Si(110)–SiO2 interface, Si atom (bonded to 4 O at 1.59 to 1.63 Å; bonded to the added O; 4.3 Å into the amorphous SiO2 from the interface) at a Si dangling bond (backed by three O) with added OH (charge 0; 4.5 Å into the amorphous SiO2 from the interface) in a stack by HSE06 ΔSCF (remark: atoms' shifts narrowly missed their lab check; one small model of the interface; the frozen core made Si's shifts 12% too large in test molecules) -> EB(Si 2p, with defect) − EB(Si 2p, same atom without defect) 0.26 eV
4H-SiC(1-100) with an overlayer of SiO2, Si atom (bonded to 3 C at 1.85 to 1.92 Å; 1.9 Å from the defect's centre; 5.6 Å into the 4H-SiC from the interface) at a C vacancy (charge 0; 5.6 Å into the 4H-SiC from the interface) in a stack by HSE06 ΔSCF (remark: atoms' shifts narrowly missed their lab check; one small model of the interface; the frozen core made Si's shifts 12% too large in test molecules) -> EB(Si 2p, with defect) − EB(Si 2p, same atom without defect) -0.54 eV